First-principles data

Cl5 O1 Rb2 W1 (I4mm)
functional: r2SCAN+D3(BJ)
electronic DOS in a window of about ±0.2 eV centered on the Fermi energy: 0.425 states/eV per atom